TaNbN2 (P-3m1), P-3m1 ordered phase, 12% dissimilar pairs / PET-MAD-S 1.6 (machine-learned potential) / E_rel (reference: P-3m1 ordering, 25% unlike pairs) 2.304 meV/atom
ZrMoN2 (Pnnm) / SevenNet-l3i5 (machine-learned potential) / E_rel (reference: P-3m1 ordering, 25% unlike pairs) -24.04 meV/atom